Simulation summary

Task: estimate the HSE06 result for BaCa2VF8 (space group P2/m).
Answer: calculated smallest valence-to-conduction band separation at the same k-point 3.65 eV

Task: estimate the HSE06 result for EuO₈RbS₂ (space group No. 15).
Answer: calculated band gap 2.88 eV

Task: estimate the r2SCAN result for ordered Mg₇In₀.₅Al₀.₅ (space group No. 123) (remark: metallic, and in good metals electrons carry most of the heat).
Answer: bulk/shear modulus ratio 1.80, longitudinal speed of sound 5.71 km s⁻¹, sound velocity vT (shear mode) 3.23 km s⁻¹, vm 3.59 km s⁻¹, θD 381 K and minimum lattice thermal conductivity 0.86 W/(m·K)

Task: estimate the r2SCAN result for FePd₈Zn₂ (space group No. 71).
Answer: closest Pd–Zn contact distance 2.57 angstrom and closest Fe–Pd contact distance 2.65 angstrom

Task: estimate the r2SCAN result for Y6SiAs2S3 (space group C2/m).
Answer: occupied As 4p band center relative to the Fermi level -3.16 eV, occupation n_3p per S atom 4.7 and occupied S 3p band center relative to the Fermi level -5.07 eV

Task: estimate the r2SCAN result for CLa₈NiRh₂ (space group No. 10).
Answer: real relative permittivity (n² − k²) at 633 nm -1.4 and imaginary part of the dielectric function at 633 nm 16

Task: estimate the r2SCAN+U shifted to the HSE06 gap result for F₆MgMn₂ (space group No. 136).
Answer: long-wavelength refractive index 1.46, electronic contribution to the dielectric constant 2.13, n(589 nm) 1.47, long-wavelength birefringence 0.021, birefringence (λ = 589 nm) 0.021 and Abbe no. 81

Task: estimate the r2SCAN result for Ba3Ca4Ag4 (space group Immm).
Answer: intraband plasma frequency 2.64 eV, root-mean-square Fermi velocity 3.34 ×10⁵ m/s, product of resistivity and mean free path 25.8 ×10⁻¹⁶ Ω m², plasma frequency along the direction where it is lowest 2.48 eV, largest principal value of ωp 2.91 eV and product of bulk resistivity and mean free path (ρ0λ) along the optimal axis 21.3 ×10⁻¹⁶ Ω m²

Q: What does r2SCAN+U give for Rb2UBr5 (space group Pnma)?
A: The Vzz(Rb) is 1.64 ×10²¹ V/m², the rubidium electric field gradient (EFG) asymmetry parameter is 0.99, the magnitude of the Rb quadrupole coupling constant is 5.31 MHz and the highest ν_NQR(Rb) is 3.06 MHz.

Task: estimate the HSE06 result for Cd2Cr3O8 (space group P-1).
Answer: calculated smallest valence-to-conduction band separation at the same k-point 2.03 eV

Task: estimate the r2SCAN+rVV10 result for AuBa₂GaP (space group No. 11).
Answer: reflectance at 450 nm 40 %, reflectance at 550 nm 32 %, reflectance at 633 nm 29 % and reflectance at 650 nm 31 %

Q: What does r2SCAN+U shifted to the HSE06 gap give for CrInO₄ (space group No. 63)?
A: The calculated E_onset − Eg is 0.02 eV, the E_onset (direct absorption, α = 10/μm) is 3.61 eV, the absorption coefficient at 589 nm from direct transitions is 0.00 per μm and the ideal solar cell efficiency for a 0.5 μm thick absorber with direct absorption only is 8.1 %.